## Nb5S4 (I4/m, tetragonal), (101) surface, 6.2 Å film
AM05 results
calculated energy band gap: 0.0 eV

## Zr3CN2 (P-6m2), neutral C interstitial, 36-atom cell
PBEsol results
average DOS within approximately ±0.4 eV of the Fermi level: 0.272 states/eV per atom

## FeNi6 (R-3, rhombohedral)
PBEsol results
remark: without LO-TO splitting
top zone-centre optical mode: 286 cm⁻¹

## IrRh3 (I4/mmm, tetragonal), (100) surface, 9.5 Å film
rev-vdW-DF2 results
remark: doubtful
average DOS within approximately ±0.2 eV of the Fermi level: 1.406 states/eV per atom

## Sn4Si3Ge5 (Cm, monoclinic), Ga substituting for Sn (Ga_Sn) (site 2 of 4), 6.25% Ga
HSE06 results
average DOS within approximately ±0.4 eV of the Fermi level: 0.083 states/eV per atom

## Mn2Ag2AsS6 (C2/m, monoclinic), (110) surface, 15.2 Å film
LDA results
remark: not the ground state
work function φ: 5.0 eV

## SrAgP (P63/mmc), (11-20) surface, 6.5 Å film
HSE06 results
EA: 3.6 eV

## Hf8Sn (I4/mmm, tetragonal), (101) surface, 7.8 Å film
WC results
calculated energy band gap: 0.0 eV

## Pd4Au2Cu5 (C2/m), (100) surface, 6.4 Å film
optB88-vdW results
remark: doubtful: it includes the strain energy of another functional's geometry
γ_surf: 1.8 J/m2

## In3Se2 (R-3m, rhombohedral), (10-11) surface, 3.5 Å film
PBEsol results
calculated energy band gap: 0.0 eV

## Ni2CuIn (I4/mmm, tetragonal), (100) surface, 3.8 Å film
SevenNet-0 (machine-learned potential) results
γ_surf: 1.3 J/m2

## LaInZnSe3 (P21/m, monoclinic)
r²SCAN results
electron effective mass m*: 0.30 m₀

## Y3Cu2 (Cmmm, orthorhombic), (100) surface, 6.6 Å film
MS0 results
average DOS within approximately ±0.2 eV of the Fermi level: 1.372 states/eV per atom

## hP16-tungsten triboride, neutral vacancy on the B sublattice (V_B), 48-atom cell
HSE03 results
average DOS within approximately ±0.4 eV of the Fermi level: 0.103 states/eV per atom

## Mn4Co8ZnIn3 (Pm-3m, cubic)
LDA results
average DOS within approximately ±0.4 eV of the Fermi level: 0.987 states/eV per atom
electron spin polarization in an energy window around EF: 37.55 %
isotropic shear modulus μ (Hill approximation): 79.28 GPa
VRH Young's modulus: 211.5 GPa
largest normal-mode wavenumber at the simulation cell's Brillouin-zone center: 290.4 cm⁻¹
largest on-site spin moment: 3.048 μB

## Ag4ZnIn2 (C2/m, monoclinic), (100) surface, 11.9 Å film
r2SCAN+SOC results
calculated energy band gap: 0.0 eV

## LaSbO4 (I41/a), (001) surface, 11.6 Å film
r²SCAN results
EA: 4.0 eV

## Ca5As4P4 (C2/m), (010) surface, 18.1 Å film
HISS results
EA: 2.1 eV

## MgZrCo2 (Fm-3m, cubic)
HSE06 results
average DOS within approximately ±0.2 eV of the Fermi level: 0.128 states/eV per atom

## HfAuAg (P4/nmm, tetragonal), (100) surface, 8.6 Å film
HISS+SOC results
calculated energy band gap: 0.0 eV

## ordered Sn0.5Ge0.5Se, Bi substituting for Se (Bi_Se) (next to 2 Ge and 1 Sn) in a sheet, 1 in 16
LDA results
remark: doubtful
work function φ: 4.4 eV

## CrPd14Ga (P4/mmm, tetragonal), neutral B interstitial (B_i), 32-atom cell
HSE06 results
average DOS within approximately ±0.4 eV of the Fermi level: 0.582 states/eV per atom
electron spin polarization in an energy window around EF: 37.76 %
largest on-site spin moment: 3.614 μB

## Sr2TaNO3 (Cmcm, orthorhombic)
MACE-MPA-0 (machine-learned potential) results
isotropic shear modulus μ (Hill approximation): 63.05 GPa
VRH Young's modulus: 161.1 GPa
VRH Poisson's ratio: 0.277
polycrystalline P-wave velocity: 5.582 km/s
transverse wave speed cT in a polycrystalline solid: 3.099 km/s
Debye temperature from elastic wave velocities: 415.7 K

## RuIn3 (P42/mnm), (100) surface, 17.5 Å film
HSE06 results
remark: doubtful
work function φ: 3.9 eV

## Ti3AgCu4 (Pmm2, orthorhombic)
PBEsol results
average DOS within approximately ±0.4 eV of the Fermi level: 0.799 states/eV per atom

## MgZr6Bi2 (P-62m, hexagonal), (10-10) surface, 13.5 Å film
r2SCAN+SOC results
work function φ: 3.5 eV

## Ta3V2CN4 (P-6m2, hexagonal), neutral vacancy on the C sublattice (v_C), 40-atom cell
rev-vdW-DF2 results
average DOS within approximately ±0.4 eV of the Fermi level: 0.376 states/eV per atom

## CaYSeS (R3m, rhombohedral), (11-20) surface, 4.0 Å film
MACE-MPA-0 (machine-learned potential) results
γ_surf: 0.6 J/m2

## SrCu2As2 (P4/nmm, tetragonal), (100) surface, 8.5 Å film
HSE12s results
average DOS within approximately ±0.2 eV of the Fermi level: 0.415 states/eV per atom

## Ca2Cu7Al3 (P2/m, monoclinic), Si substituting for Al (Si_Al) (next to 2 Al and 6 Cu), 1 in 6
r²SCAN results
lattice parameter along the a axis: 5.164 angstrom
lattice parameter b: 4.060 angstrom
c: 8.894 angstrom
average distance from the dopant site to its 8 nearest neighbors: 2.539 angstrom
relative change in volume per atom: -1.105 %

## TiAu (P4/mmm, tetragonal), Hf substituting for Ti (Hf_Ti), 1 in 16
BEEF-vdW results
average DOS within approximately ±0.4 eV of the Fermi level: 1.265 states/eV per atom

## K2LaO6I (Fm-3m, cubic), N substituting for O (N_O), 4.17% N
r²SCAN results
lattice parameter along the a axis: 8.514 angstrom
average distance from the dopant site to its nearest neighbor: 1.930 angstrom
relative change in volume per atom: 0.686 %